Calculated properties

potassium lutetium double phosphate (K3Lu(PO4)2) in P21/m, #11 was studied in r²SCAN, where its electrons per atom (filled shells, P 3p) equals 1.1, its band centre from the valence band top (filled shells, P 3p) equals -4.77 eV, its electrons per atom (filled shells, O 2p) equals 5.1 and its band centre from the valence band top (filled shells, O 2p) equals -2.42 eV. TiFe11O16 in Pnnm, #58 was studied in r²SCAN+U, where its net magnetic moment equals 0.4 μB per atom. Within r²SCAN, Pt5MnSb in P4/mmm, #123 is found to have a permittivity at 633 nm (ε1) of -5.6 and a permittivity at 633 nm (ε2) of 34. Fe3Ti2Si in P63/mmc, #194 was studied in r²SCAN, where its interband ε2 (3 eV) equals 18 and its interband ε2 (5 eV) equals 7.2. Within r²SCAN, WK2O3S in C2/m, #12 is found to have an electrons per atom (filled shells, S 3p) of 4.9 and a band centre from the valence band top (filled shells, S 3p) of -1.07 eV. CrNiRbCl6 in P312, #149 was studied in r²SCAN+U+rVV10, where its calculated least direct gap equals 2.94 eV. Within r²SCAN+U+rVV10, CrLiBr4 in P2/m, #10 is found to have a mean electron effective mass of 2.80 electron masses. Ru2MnNb in P4/mmm, #123 was studied in r²SCAN, where its site moments (Nb) equals -0.05 μB, its site moments (Mn) equals 3.71 μB and its site moments (Ru) equals 0.18 μB. Mn3Ta2Zr in P4/mmm, #123 was studied in r²SCAN, where its mean interband ε2 from 800 to 2500 nm equals 19. Within r²SCAN+rVV10 shifted to the HSE06 gap, ordered Mg0.25Hg0.5Cd0.25Se in I-42m, #121 is found to have a refractive index at 589 nm (across c) of 2.85 and a refractive index at 589 nm (along c) of 2.84. Within r²SCAN+U, Cs2CrN5O15 in P3221, #154 is found to have a nearest neighbours (N–O) of 1.20 Å, a nearest neighbours (Cr–O) of 1.97 Å and a nearest neighbours (Cs–O) of 3.08 Å. Within r²SCAN+rVV10, BiCa in C2/m, #12 is found to have a colour CIELAB (L*) of 73, a colour CIELAB (a*) of -1, a colour CIELAB (b*) of -2 and a colour CIELAB (C*) of 2. Ca8In2Si in Immm was studied in r²SCAN, where its formation energy equals -0.4 eV per atom. Al2Au5Ag2 in C2/m, #12 was studied in r²SCAN, where its bulk modulus equals 116 GPa. Within r²SCAN, In4RhNiSc2 in Amm2, #38 is found to have a states at the Fermi level of 0.54 per eV per atom. Within r²SCAN, Cu2Sr in P6/mmm, #191 is found to have a unscreened plasma energy of free electrons of 5.25 eV, a least unscreened plasma energy over polarisations of 4.33 eV, a lowest plasmon of 6.97 eV, a plasmonic quality −ε1/ε2 at 633 nm of 0.48, a sunlight absorbed by an opaque piece of 39 % and a daylight through a 10 nm film of 37 %. MgScY2C in P4/mmm, #123 was studied in r²SCAN, where its bulk modulus equals 74 GPa. SrPbCdO4 in P2/m was studied in r²SCAN + SOC, where its valence spin splitting equals 0.00 meV, its valence spin splitting coefficient α equals 0.00 eV Å, its conduction spin splitting equals 0.00 meV and its conduction spin splitting coefficient α equals 0.00 eV Å. Within HSE, Ti2K3Cl9 in Cmc21, #36 is found to have a calculated least direct gap of 2.51 eV. Au6MgY5 in Immm, #71 was studied in r²SCAN, where its shear modulus equals 28.0 GPa, its Young's modulus equals 75.6 GPa, its Poisson ratio equals 0.35, its density equals 10.2 g/cm³, its hydrostatic bulk modulus equals 84.4 GPa and its universal anisotropy index equals 0.02. ReSr3H7 in P63/mmc, #194 was studied in r²SCAN shifted to the HSE06 gap, where its calculated onset above band gap equals 0.37 eV, its onset of direct absorption at 10 per μm equals 3.60 eV, its direct absorption at 589 nm equals 1.1 per μm and its efficiency of an ideal solar cell 0.5 μm thick by direct absorption equals 16.9 %. Al7Ir4La3 in C2/m, #12 was studied in r²SCAN, where its electrons per atom (filled shells, Al 3p) equals 2.0 and its band centre from the Fermi level (filled shells, Al 3p) equals -3.38 eV. Within r²SCAN+rVV10, Li2CaGeCl6 in C2/c is found to have a quadrupole coupling size (Ca) of 0.657 MHz, a highest NQR line (Ca) of 0.141 MHz, a field gradient Vzz (Ge) of -3.54 ×10²¹ V/m², a field gradient's asymmetry (Ge) of 0.80, a quadrupole coupling size (Ge) of 16.8 MHz and a highest NQR line (Ge) of 2.64 MHz. NbAlSrO5 in C2/c, #15 was studied in r²SCAN, where its hole mass (at 9° from a) equals 1.9 m_e, its hole mass (at 9° from the normal to the ab plane) equals 2.8 m_e and its hole mass (along b) equals 8.0 m_e.